Computed values

Q: What does PBE0-D3(BJ)//ωB97X-D3(BJ) give for the gas-phase protolysis Si(CH3)2(OH)2 + H2O → Si(CH3)(OH)3 + CH4 (remark: the same calculation in ωB97M-V missed its lab check on activation energies)?
A: The activation enthalpy at 298 K (from separated reactants, singlet path) is 155.5 kJ/mol.

Task: estimate the PBE0-D3(BJ)//ωB97X-D3(BJ) result for Al(CH3CH(CH3)O)(CH3)2(g) + N2H4(g) → Al(CH3CH(CH3)O)(NH2NH)(CH3)(g) + CH4(g) (remark: the same calculation in ωB97M-V missed its lab check on activation energies).
Answer: activation enthalpy at 298 K (from separated reactants, singlet path) 9.1 kJ/mol

Task: estimate the r2SCAN-D4//ωB97X-D3(BJ) result for the gas-phase reaction SiCl(CH3)(OH)2 + H2O → SiCl(OH)3 + CH4 (remark: the same calculation in ωB97M-V missed its lab check on activation energies; a lower saddle may exist).
Answer: activation enthalpy at 298 K (from separated reactants, singlet path) 135.6 kJ/mol

Q: What does CCSD(T)//ωB97X-D3(BJ) give for the gas-phase reaction Si(CH3)(NH2)3 + NH3 → Si(NH2)4 + CH4 (remark: the same calculation in ωB97M-V missed its lab check on activation energies)?
A: The activation enthalpy at 298 K (from separated reactants, singlet path) is 180.9 kJ/mol.

Task: estimate the PBE0-D3(BJ)//ωB97X-D3(BJ) result for the gas-phase ligand exchange TiF4 + GeH4 → TiHF3 + GeH3F (remark: not checked against measurements; the saddle lies below the separated products).
Answer: activation enthalpy at 298 K (from separated reactants, singlet path) 135.6 kJ/mol

Q: What does PW6B95-D3(BJ)//ωB97X-D3(BJ) give for the metathesis reaction MoO2Br2 + GeH4 → MoH(O)2Br + GeH3Br in the gas phase (remark: not checked against measurements)?
A: The activation enthalpy at 298 K (from separated reactants, singlet path) is 113.7 kJ/mol.

Task: estimate the r2SCAN-D4//ωB97X-D3(BJ) result for the gas-phase abstraction reaction of Ta(CH3)3Cl2 with GeH3 to give Ta(CH3)3Cl and GeH3Cl (remark: the same calculation in ωB97M-V missed its lab check on activation energies; a structure keeps a stray imaginary mode; strong spin-orbit coupling is left out).
Answer: activation enthalpy at 298 K (from separated reactants, doublet path) 35.2 kJ/mol

Q: What does r2SCAN-D4//ωB97X-D3(BJ) give for the gas-phase reaction Si(CH3)4 + HI → SiI(CH3)3 + CH4 (remark: the same calculation in ωB97M-V missed its lab check on activation energies)?
A: The activation enthalpy at 298 K (from separated reactants, singlet path) is 123.0 kJ/mol.

Task: estimate the ωB97M-V//ωB97X-D3(BJ) result for the metathesis reaction CuCl + GeH4 → CuH + GeH3Cl in the gas phase (remark: not checked against measurements; the saddle lies below the separated products).
Answer: activation enthalpy at 298 K (from separated reactants, singlet path) 21.4 kJ/mol

Q: What does PW6B95-D3(BJ)//ωB97X-D3(BJ) give for the metathesis reaction GeH(CH2CH3)3 + Zn(C2H5)2 → Ge(CH2CH3)4 + ZnH(C2H5) in the gas phase (remark: not checked against measurements)?
A: The activation enthalpy at 298 K (from separated reactants, singlet path) is 129.3 kJ/mol.

Task: estimate the PBE0-D3(BJ)//ωB97X-D3(BJ) result for the gas-phase protolysis Cu(dmap)2 + HN(CH3)2 → Cu(N(CH3)2)(dmap) + Hdmap (Hdmap: 1-dimethylamino-2-propanol, dmap: 1-dimethylamino-2-propoxide) (remark: the same calculation in ωB97M-V missed its lab check on activation energies; the saddle lies below the separated products).
Answer: activation enthalpy at 298 K (from separated reactants, doublet path) 34.0 kJ/mol

Task: estimate the ωB97M-V//ωB97X-D3(BJ) result for the oxidative addition IrH(PF3)3(g) + H2O(g) → IrH2(OH)(PF3)3(g) (remark: this method missed its lab check on activation energies).
Answer: activation enthalpy at 298 K (from separated reactants, singlet path) 98.3 kJ/mol

Q: What does PBE0-D3(BJ)//ωB97X-D3(BJ) give for the gas-phase protolysis W(OH)Cl5 + H2O → W(OH)2Cl4 + HCl (remark: the same calculation in ωB97M-V missed its lab check on activation energies)?
A: The activation enthalpy at 298 K (from separated reactants, singlet path) is 62.9 kJ/mol.

Q: What does PBE0-D3(BJ)//ωB97X-D3(BJ) give for the gas-phase ligand exchange Rh(acac)(cod) + SiH(CH3)3 → RhH(cod) + Si(CH3)3(OC(CH3)(CHC(CH3)(O))) (acac: acetylacetonate, cod: 1,5-cyclooctadiene) (remark: not checked against measurements; the saddle lies below the separated products)?
A: The activation enthalpy at 298 K (from separated reactants, singlet path) is 90.0 kJ/mol.

Q: What does CCSD(T)//PBE0-D3(BJ) give for the gas-phase reaction NiI2 + H2 → NiHI + HI (remark: not checked against measurements; the saddle lies below the separated products; the program warned about an electronic state; a large T1 diagnostic; oxidative addition wasn't searched)?
A: The activation enthalpy at 298 K (one step, from separated reactants) is 131.0 kJ/mol.

Task: estimate the ωB97M-V//ωB97X-D3(BJ) result for the gas-phase reaction Ti(OH)Br3 + H2O → Ti(OH)2Br2 + HBr (remark: this method missed its lab check on activation energies).
Answer: activation enthalpy at 298 K (from separated reactants, singlet path) 32.4 kJ/mol

Task: estimate the PBE0-D3(BJ)//ωB97X-D3(BJ) result for the gas-phase reaction RuOF4 + HBr → RuOBrF3 + HF (remark: the same calculation in ωB97M-V missed its lab check on activation energies; part of the path wasn't followed, so the barrier may be higher).
Answer: activation enthalpy at 298 K (from separated reactants, singlet path) 33.6 kJ/mol

Task: estimate the PW6B95-D3(BJ)//ωB97X-D3(BJ) result for the gas-phase proton-transfer ligand exchange between MoOF4 and CH3CH(CH3)OH forming MoO(CH3CH(CH3)O)F3 + HF (remark: the same calculation in ωB97M-V missed its lab check on activation energies).
Answer: activation enthalpy at 298 K (from separated reactants, singlet path) 1.4 kJ/mol

Q: What does r2SCAN-D4//ωB97X-D3(BJ) give for the gas-phase abstraction reaction between Sb(N(CH3)2)3 and oxygen atoms producing Sb(CH3NCH2)(N(CH3)2)2 plus OH (remark: the same calculation in ωB97M-V missed its lab check on activation energies; the saddle lies below the separated products)?
A: The activation enthalpy at 298 K (from separated reactants, triplet path) is -189.2 kJ/mol.

Q: What does PW6B95-D3(BJ)//ωB97X-D3(BJ) give for the gas-phase ligand exchange Ta(C2H5)(CH3)3Cl + Zn(C2H5)2 → Ta(C2H5)2(CH3)3 + Zn(C2H5)Cl (remark: not checked against measurements; the saddle lies below the separated products)?
A: The activation enthalpy at 298 K (from separated reactants, singlet path) is 2.7 kJ/mol.

Task: estimate the ωB97M-V//ωB97X-D3(BJ) result for the gas-phase reaction GeH(NH2)3 + NH3 → Ge(NH2)4 + H2 (remark: this method missed its lab check on activation energies).
Answer: activation enthalpy at 298 K (from separated reactants, singlet path) 153.8 kJ/mol

Q: What does r2SCAN-D4//ωB97X-D3(BJ) give for the gas-phase protolysis MoCp2Cl2 + CH3OH → Mo(CH3O)CpCl2 + CpH (remark: the same calculation in ωB97M-V missed its lab check on activation energies)?
A: The activation enthalpy at 298 K (from separated reactants, triplet path) is 58.7 kJ/mol.

Q: What does PW6B95-D3(BJ)//ωB97X-D3(BJ) give for the gas-phase silylation NbBr5 + SiHCl3 → Nb(SiCl3)Br4 + HBr (remark: not checked against measurements)?
A: The activation enthalpy at 298 K (from separated reactants, singlet path) is 103.3 kJ/mol.

Task: estimate the PW6B95-D3(BJ)//ωB97X-D3(BJ) result for the gas-phase reaction SiH2FI + HF → SiH2F2 + HI (remark: the same calculation in ωB97M-V missed its lab check on activation energies).
Answer: activation enthalpy at 298 K (from separated reactants, singlet path) 79.4 kJ/mol